DFT results

orthorhombic Al2InN3 in Imm2, no. 44, neutral vacant N site (next to 2 Al), 54-atom supercell, elemental reference states by MACE-MPA-0+D3(BJ) (machine-learned potential) → formation energy 2.82 eV